InPS$_3$Se (P1), -3% uniaxial strain along [001] | PBEsol | wavenumber of the lowest-lying optical phonon at the Brillouin zone centre (negative if imaginary): 62.97 cm^-1 | orientationally averaged electronic relative permittivity ε$_r$,∞: 6.565 | directionally averaged long-wavelength refractive index: 2.562
VTe$_2$ (R3m) | rVV10 | wavenumber of the lowest-lying optical phonon at the Brillouin zone centre (negative if imaginary): 86.15 cm^-1
SnSi5 (I-4m2) | GFN1-xTB (tight binding) | wavenumber of the lowest-lying optical phonon at the Brillouin zone centre (negative if imaginary): 66.45 cm^-1
rhombohedral Ca3SiO5 (R3m), +1% uniaxial strain along [0001], other dimensions held | PBEsol | wavenumber of the lowest-lying optical phonon at the Brillouin zone centre (negative if imaginary): 75.00 cm^-1 | orientationally averaged electronic relative permittivity ε$_r$,∞: 3.271 | directionally averaged long-wavelength refractive index: 1.809 | birefringence Δn (n$_e$ − n$_o$): 0.004; vs experiment: unstrained Ca3SiO5 (hatrurite, R3m): refractive index = 1.718 (at 589 nm, along c), size of the birefringence = 0.006 (at 589 nm, approximate value, natural mineral)
Al$_3$P$_2$Sb (P3m1), -0.8% uniaxial strain along [11-20] | r2SCAN | wavenumber of the lowest-lying optical phonon at the Brillouin zone centre (negative if imaginary): 66.08 cm^-1 | directionally averaged lattice thermal conductivity κ$_L$ at room temperature: 34.17 W/m-K | lattice thermal conductivity perpendicular to the c axis at room temperature: 41.90 W/m-K | c-axis component of the lattice thermal conductivity tensor at room temperature: 18.71 W/m-K | mean phonon thermal conductivity κ$_{ph}$ at room temperature, excluding phonon-isotope scattering: 34.67 W/m-K
NbTi$_5$C$_3$N$_3$ (P4mm) | PBEsol | wavenumber of the lowest-lying optical phonon at the Brillouin zone centre (negative if imaginary): 131.3 cm^-1 | ab-plane electron-phonon resistivity at room temperature: 20.25 uOhm cm | c-axis ρ$_e$-ph at room temperature: 23.59 uOhm cm | electron-phonon interaction constant lambda: 0.610 | mean free path l$_e$ of conduction electrons at room temperature: 4.838 nm
Zr$_2$Mg (I4/mmm), on the lattice of Zr2Cd | HSE06 | wavenumber of the lowest-lying optical phonon at the Brillouin zone centre (negative if imaginary): 154.9 cm^-1
InMg (P4/mmm) | HSE06 | wavenumber of the lowest-lying optical phonon at the Brillouin zone centre (negative if imaginary): 139.4 cm^-1